{"formula": "the reaction IrCp(CO)2(g) + 23/4 O2(g) → Ir(s) + 5 CO2(g) + 2 CO(g) + H2(g) + 3/2 H2O(g)", "xc": "optB88-vdW//rev-vdW-DF2", "remark": "this method missed its lab check, putting depositions too far uphill", "electronic energy change of the reaction, ΔE [eV]": -22.93, "ΔrG at 200 °C, pi = 1 bar for every gas [eV]": -24.62, "ΔrG at 300 °C, pi = 1 bar for every gas [eV]": -24.96, "ΔrG at 400 °C, pi = 1 bar for every gas [eV]": -25.29}
{"formula": "reaction Ru(MeCp)2(g) + 12 NH3(g) → Ru(s) + 12 HCN(g) + 19 H2(g)", "xc": "rev-vdW-DF2", "remark": "this method missed its lab check, putting depositions too far uphill", "electronic energy change of the reaction, ΔE [eV]": 25.65, "ΔrG at 200 °C, pi = 1 bar for every gas [eV]": 9.65, "ΔrG at 300 °C, pi = 1 bar for every gas [eV]": 7.23, "ΔrG at 400 °C, pi = 1 bar for every gas [eV]": 4.76}
{"formula": "reaction PtF6(g) + 5/2 SiH2Cl2(g) → PtSi(s) + 3/2 SiF4(g) + 5 HCl(g)", "xc": "r2SCAN+rVV10//rev-vdW-DF2", "remark": "this method missed its lab check, putting depositions too far uphill", "electronic energy change of the reaction, ΔE [eV]": -14.47, "ΔrG at 200 °C, pi = 1 bar for every gas [eV]": -16.15, "ΔrG at 300 °C, pi = 1 bar for every gas [eV]": -16.49, "ΔrG at 400 °C, pi = 1 bar for every gas [eV]": -16.82}
{"formula": "reaction TiF4(g) + 4/3 Si3H8(g) → TiSi2(s) + 2 SiF2(g) + 16/3 H2(g)", "xc": "optB88-vdW//rev-vdW-DF2", "remark": "this method missed its lab check, putting depositions too far uphill", "electronic energy change of the reaction, ΔE [eV]": 1.64, "ΔrG at 200 °C, pi = 1 bar for every gas [eV]": -1.27, "ΔrG at 300 °C, pi = 1 bar for every gas [eV]": -1.81, "ΔrG at 400 °C, pi = 1 bar for every gas [eV]": -2.36}
{"formula": "reaction TiCl4(g) + 13/3 Al(CH3)3(g) + 13/2 H2(g) → Al3Ti(s) + 4/3 AlCl3(g) + 13 CH4(g)", "xc": "optB88-vdW//rev-vdW-DF2", "remark": "this method missed its lab check, putting depositions too far uphill", "electronic energy change of the reaction, ΔE [eV]": -8.83, "ΔrG at 200 °C, pi = 1 bar for every gas [eV]": -7.94, "ΔrG at 300 °C, pi = 1 bar for every gas [eV]": -7.98, "ΔrG at 400 °C, pi = 1 bar for every gas [eV]": -7.97}
{"formula": "reaction NbCp(CO)4(g) + 4 SiH3Cl(g) → NbSi2(s) + 5/3 CH3CCH(g) + 2 SiCl2(g) + 4 CO(g) + 31/6 H2(g)", "xc": "optB88-vdW//rev-vdW-DF2", "remark": "this method missed its lab check, putting depositions too far uphill", "electronic energy change of the reaction, ΔE [eV]": 7.04, "ΔrG at 200 °C, pi = 1 bar for every gas [eV]": 1.46, "ΔrG at 300 °C, pi = 1 bar for every gas [eV]": 0.39, "ΔrG at 400 °C, pi = 1 bar for every gas [eV]": -0.67}
{"formula": "the reaction W(CH3)6(g) + 2 SiH3N(CH3)2(g) → WSi2(s) + 2 CH3NCH2(g) + 4 H2(g) + 6 CH3(g)", "xc": "optB88-vdW//rev-vdW-DF2", "remark": "this method missed its lab check, putting depositions too far uphill", "electronic energy change of the reaction, ΔE [eV]": 9.48, "ΔrG at 200 °C, pi = 1 bar for every gas [eV]": 2.47, "ΔrG at 300 °C, pi = 1 bar for every gas [eV]": 1.23, "ΔrG at 400 °C, pi = 1 bar for every gas [eV]": 0.00}
{"formula": "reaction MoO2F2(g) + 2 H2(g) + 2/3 NH3(g) → Mo(s) + 1/3 N2(g) + 2 H2O(g) + 2 HF(g)", "xc": "optB88-vdW//rev-vdW-DF2", "remark": "this method missed its lab check, putting depositions too far uphill", "electronic energy change of the reaction, ΔE [eV]": 1.30, "ΔrG at 200 °C, pi = 1 bar for every gas [eV]": 1.06, "ΔrG at 300 °C, pi = 1 bar for every gas [eV]": 0.96, "ΔrG at 400 °C, pi = 1 bar for every gas [eV]": 0.85}
{"formula": "reaction Ni(PF3)4(g) + Al(CH3)3(g) + 3/2 H2(g) → NiAl(s) + 4 PF3(g) + 3 CH4(g)", "xc": "optB88-vdW//rev-vdW-DF2", "remark": "this method missed its lab check, putting depositions too far uphill", "electronic energy change of the reaction, ΔE [eV]": -1.24, "ΔrG at 200 °C, pi = 1 bar for every gas [eV]": -3.49, "ΔrG at 300 °C, pi = 1 bar for every gas [eV]": -3.96, "ΔrG at 400 °C, pi = 1 bar for every gas [eV]": -4.41}
{"formula": "reaction Ru(CO)5(g) + 2 [Al(CH3)2Cl]2(g) → RuAl2(s) + 2 Al(CH3)Cl2(g) + 5 CO(g) + 6 CH3(g)", "xc": "rev-vdW-DF2", "remark": "this method missed its lab check, putting depositions too far uphill", "electronic energy change of the reaction, ΔE [eV]": 15.04, "ΔrG at 200 °C, pi = 1 bar for every gas [eV]": 7.30, "ΔrG at 300 °C, pi = 1 bar for every gas [eV]": 5.88, "ΔrG at 400 °C, pi = 1 bar for every gas [eV]": 4.48}
{"formula": "the reaction 2 Mo3Si(s) + SiH2I2(g) → Mo5Si3(s) + MoI2(s) + H2(g)", "xc": "r2SCAN+rVV10//rev-vdW-DF2", "remark": "not checked against measurements", "electronic energy change of the reaction, ΔE [eV]": -1.36, "ΔrG at 200 °C, pi = 1 bar for every gas [eV]": -1.03, "ΔrG at 300 °C, pi = 1 bar for every gas [eV]": -0.96, "ΔrG at 400 °C, pi = 1 bar for every gas [eV]": -0.90}
{"formula": "reaction of Rh(CH2CHCH2)3(g) with 51/2 O3(g) to give Rh(s), 9 CO2(g), 51/2 O2(g) and 15/2 H2O(g)", "xc": "RPBE//rev-vdW-DF2", "remark": "this method missed its lab check, putting depositions too far uphill", "electronic energy change of the reaction, ΔE [eV]": -91.27, "ΔrG at 200 °C, pi = 1 bar for every gas [eV]": -101.45, "ΔrG at 300 °C, pi = 1 bar for every gas [eV]": -103.68, "ΔrG at 400 °C, pi = 1 bar for every gas [eV]": -105.84}